## Cu$_{4}$Al$_{3}$GaSe$_{2}$Te$_{6}$ (P1)
sX-LDA results
remark: doubtful: it includes the strain energy of another functional's geometry
mixing energy relative to Cu$_{2}$Ga$_{2}$SeTe$_{3}$ and Cu$_{2}$Al$_{2}$SeTe$_{3}$ in the Cm structure: -1.187 meV/atom

## Cu$_{2}$AlGaSeTe$_{3}$ (Cm)
PBEsol results
mixing energy relative to Cu$_{2}$Ga$_{2}$SeTe$_{3}$ and Cu$_{2}$Al$_{2}$SeTe$_{3}$ in the Cm structure: -1.263 meV/atom